DFT results

Within DFT (r2SCAN), Zr2RhZn (#123) is found to have an electronic density of states at the Fermi level N(EF) of 0.62 per eV per atom.
Within DFT (r2SCAN), Rh2Te3 (#167) is found to have an electronic density of states at the Fermi level N(EF) of 0.30 per eV per atom.